Calculated properties

Task: estimate the r2SCAN on HSE06 geometries result for B on C's site next to Ge on C's site in C in Fd-3m (charge 0, spin 1/2, about C3v symmetry, nucleus: C with 4 C at 1.52 to 1.56 Å, 4.23 Å from the atom with the most spin, mean of 3 alike) (remark: in a test radical the isotropic part was over 25% off the all-electron value).
Answer: ¹³C Fermi contact term a 7.29 MHz and anisotropic ¹³C HFC A_aniso (A∥ = A_iso + 2A_aniso) 2.67 MHz

Q: What does PBEsol on HSE06 geometries give for a rhenium-for-silicon substitution in 4H-silicon carbide in No. 186 (4H polytype, charge +2, spin 1/2, on the quasi-cubic site of Si, about C1 symmetry, nucleus: C with 3 Si at 1.92 to 1.96 Å and 1 Re at 1.95 Å, 1.95 Å from the atom with the most spin)?
A: The ¹³C Fermi contact term a is -10.7 MHz, the anisotropic ¹³C HFC A_aniso (A∥ = A_iso + 2A_aniso) is 3.39 MHz and the atomic spin population (Voronoi partitioning) is 0.038 electrons.